DFT results

r2SCAN meta-GGA predicts that CaMn4Al6Si2 [Immm, No. 71] has a D_calc of 4.06 g/cm³, an energy relative to competing phases of 53 meV atom⁻¹, a cohesive energy E_c of 3.82 eV/atom and a DOS at the Fermi level of 0.38 per eV per atom.
r2SCAN meta-GGA gives Hf6Zr2C [R3m, No. 160] a D_calc of 11.33 g/cm³, an energy relative to competing phases of 30 meV atom⁻¹, a cohesive energy E_c of 6.59 eV/atom and a DOS at the Fermi level of 0.59 per eV per atom.
r2SCAN+rVV10 predicts that Ag5TiS4 [P-1, No. 2] has a D_calc of 5.88 g/cm³, an energy relative to competing phases of 44 meV atom⁻¹ and a cohesive energy E_c of 3.78 eV/atom.
HSE06 hybrid DFT predicts that diiron trioxide [Imma, No. 74] has a D_calc of 4.85 g/cm³ and an energy relative to competing phases of 21 meV atom⁻¹. In experiments on Fe2O3 (α, R-3c), the density is 5.24 g/cm³ (mineral).
r2SCAN+rVV10 predicts that Sr3MgAs6O18I2 [P3, No. 143] has a D_calc of 4.73 g/cm³, an energy relative to competing phases of 17 meV atom⁻¹ and a cohesive energy E_c of 4.61 eV/atom.
r2SCAN meta-GGA predicts that Cu2Ge2O5 [R-3m, No. 166] has a D_calc of 5.08 g/cm³, an energy relative to competing phases of 373 meV atom⁻¹, a cohesive energy E_c of 4.32 eV/atom and a DOS at the Fermi level of 0.23 per eV per atom.
DFT (PBEsol) predicts that YNb3C3 [P1] has a D_calc of 7.10 g/cm³ and a DOS at the Fermi level of 0.29 per eV per atom.
r2SCAN meta-GGA predicts that chromium diboride [I41/amd, No. 141] has a D_calc of 5.24 g/cm³, an energy relative to competing phases of 6 meV atom⁻¹, a cohesive energy E_c of 5.63 eV/atom and a DOS at the Fermi level of 0.39 per eV per atom. When CrB2 (P6/mmm) is measured, the density is 5.22 g/cm³ (pycnometry).
r2SCAN+U predicts that CdInTiF6 [P1, No. 1] has a D_calc of 3.80 g/cm³.
r2SCAN meta-GGA gives Bi2Te2O7 [C2/m, No. 12] a D_calc of 7.04 g/cm³, an energy relative to competing phases of 52 meV atom⁻¹ and a cohesive energy E_c of 3.81 eV/atom.
r2SCAN+U predicts that LuCuO3 [P212121, No. 19] has a D_calc of 8.02 g/cm³ and an energy relative to competing phases of 64 meV atom⁻¹.
r2SCAN meta-GGA gives NbMn3Al9 [P63/mmc] a D_calc of 4.19 g/cm³, an energy relative to competing phases of 189 meV atom⁻¹, a cohesive energy E_c of 3.87 eV/atom and a DOS at the Fermi level of 0.39 per eV per atom.
r2SCAN+rVV10 gives InSnSiN3 [Cc, No. 9] a D_calc of 6.24 g/cm³, an energy relative to competing phases of 214 meV atom⁻¹ and a cohesive energy E_c of 4.58 eV/atom.
r2SCAN meta-GGA gives Z phase (CrNbN) a D_calc of 7.78 g/cm³, an energy relative to competing phases of 70 meV atom⁻¹, a cohesive energy E_c of 5.73 eV/atom and a DOS at the Fermi level of 0.41 per eV per atom.
r2SCAN meta-GGA gives ScMgMn2Ge2 [P4mm, No. 99] a D_calc of 5.18 g/cm³, a cohesive energy E_c of 3.80 eV/atom and a DOS at the Fermi level of 0.305 per eV per atom.
r2SCAN meta-GGA predicts that Co6Ni4Pd3Cu11 [P2/m, No. 10] has a D_calc of 9.58 g/cm³, an energy relative to competing phases of 62 meV atom⁻¹, a cohesive energy E_c of 4.25 eV/atom and a DOS at the Fermi level of 0.63 per eV per atom.